Compound & Symmetry & Theory & Longitudinal e$_{max}$ [C/m²] & Piezoelectric coefficient d$_{33}$ maximized over crystal orientation [pC/N] & Maximum piezoelectric strain constant in shear [pC/N] & Absolute value of the hydrostatic piezoelectric modulus d$_h$ [pC/N] & Highest longitudinal piezoelectric coefficient g [mV m/N] & Highest electromechanical coupling constant K² (thickness mode) [%] \\
\hline
SrAl2(PO4)2F2 & P212121 & r²SCAN & 0.33 & 3.8 & 19.4 & 0.0 & 51.9 & 0.6 \\
orthorhombic SrMg$_2$CrN$_4$ & Pmn2$_1$, orthorhombic & r²SCAN & 0.67 & 6.4 & 23.1 & 1.6 & 53.4 & 1.9 \\
orthorhombic RbAs & P2$_1$2$_1$2$_1$, orthorhombic & r2SCAN+rVV10 and r2SCAN & 0.10 & 3.2 & 16.7 & 0.0 & 36.2 & 0.4 \\
Mg4ZnSe5 & R3m & r2SCAN+rVV10 and r2SCAN & 0.24 & 4.4 & 8.0 & 0.1 & 67.2 & 1.0 \\